Calculated properties

| formula | symmetry | system | method | lowest zone-center optical phonon frequency (negative if imaginary) [cm^-1] |
|---|---|---|---|---|
| ordered Hf0.5Ti0.5Nb4 | Cmmm | +1.5% biaxial strain in the (010) plane | PET-MAD-S 1.6 (machine-learned potential) | 32.11 |
| BaNiO2 | Cmcm | +3.6% shear strain between [001] and [010] | DFT (r2SCAN) | 38.33 |
| LaBrI2 | Cmcm | +3% biaxial strain in the (010) plane, other dimensions held | r2SCAN+D3(BJ) | 44.44 |
| BaSiO3 | Pm-3m | on the lattice of SrSiO3 | DFT (r2SCAN) | 308.7 |